| Compound | Symmetry | Case | Method | Result |
|---|---|---|---|---|
| orthorhombic Au₃CaLa₂Pb₃ | Imm2 | - | r2SCAN meta-GGA | E_f -0.79 eV per atom |
| tetragonal CaGe₂Zn₂ | I4/mmm | - | r2SCAN meta-GGA | theoretical density 5.47 g cm⁻³; crystal binding energy relative to isolated atoms 2.93 eV per atom; DOS at the Fermi level 0.21 per eV per atom |
| Lu3Fe2Si3 | Cmcm | - | r2SCAN meta-GGA | E_f -0.65 eV per atom |
| orthorhombic B₃FO₄ | Cmc2₁ | without spin polarization | r2SCAN+rVV10 | volume per atom 11.7 Å³/atom |
| trigonal FeNbTe₂ | P3m1 | double counting: fixed, kelvin: 600 | PBEsol+DMFT at 600 K with a fixed double counting, paramagnetic | paramagnetic DMFT band gap 0.0 eV; mass enhancement m*/m from DFT+DMFT 1.8; Sommerfeld constant per formula unit calculated within DMFT 21.3 mJ/(mol K²); largest dynamically screened local magnetic moment along a single axis in the paramagnetic phase (DMFT) 0.8 μB; maximum DMFT instantaneous local moment √⟨m_z²⟩ 1.87 μB |
| MgNb2Co3Sb3 | Cc | - | DFT (PBE) | theoretical density 7.79 g cm⁻³; decomposition energy ΔE_d (compound minus competing phases) -56 meV per atom; crystal binding energy relative to isolated atoms 4.70 eV per atom |
| orthorhombic CsN₂V | Cmce | - | the RPA on formation and cohesion (on PBEsol's orbitals) | formation energy in the random phase approximation -0.70 eV per atom; cohesive energy in the random-phase approximation 4.53 eV per atom |
| Ca3Bi | P63/mmc | - | DFT (PBE) | magnetic moment 0.00 μB/atom |
| tetragonal BaC₄N₄Pd | P4/mmm | - | r2SCAN meta-GGA | theoretical minimum vertical gap between the valence and conduction bands 3.16 eV |
| rhombohedral Co₃Ga₂Ge₂ | R-3m | - | the learned potential PET-OMATPES, at its own relaxed structure and not DFT's | V_0 (MLIP-relaxed structure) 12.76 Å³/atom; E_f (MLIP energies, MLIP-relaxed geometries) -0.132 eV per atom; energy relative to competing phases from a machine-learning potential at its own optimized geometries 29 meV per atom |
| LiPdAl2 | Fm-3m | - | DFT (PBE) | theoretical density 4.88 g cm⁻³; crystal binding energy relative to isolated atoms 3.68 eV per atom; DOS at the Fermi level 0.23 per eV per atom |
| orthorhombic ordered K₀.₅Na₀.₅OsO₃ | Imma | - | r2SCAN meta-GGA | volume per atom 13.5 Å³/atom |
| tetragonal GeHLaMn | P4/nmm | - | r2SCAN meta-GGA | theoretical bandgap energy 0.00 eV |
| orthorhombic F₅KV₂ | Imm2 | - | r2SCAN+U | magnetic moment 0.00 μB/atom |
| CsAs4O6Cl | P6/mmm | - | an optimally tuned hybrid (PBE-based, with a spin-orbit correction) | theoretical optimally tuned hybrid-functional separation between the lowest direct gap and the fundamental gap 0.21 eV |
| tetragonal F₄GdRb | P4/mmm | - | HSE06 hybrid DFT | theoretical minimum vertical gap between the valence and conduction bands 8.49 eV |